[HSE06] ordered In0.5Ga0.5Bi(110) slab (C2/m, No. 12), film thickness 8.5 Å: calculated band gap = 0.00 eV
[r²SCAN] InGaSe3 (Cc): calculated band gap = 1.31 eV